{"compound": "gaseous WO2H2⁺", "system": "doublet, cation of: dihydridodioxotungsten", "method": "ωB97X-D3(BJ)", "O-W-O bond angle [degrees]": 104}
{"compound": "dissociative ionization of gas-phase HfCl4 by electron impact to give HfCl3⁺ + Cl + 2e⁻", "method": "CCSD(T)//ωB97X-D3(BJ)", "remark": "not checked against measurements", "0 K thermochemical limit for the reaction [eV]": 13.00}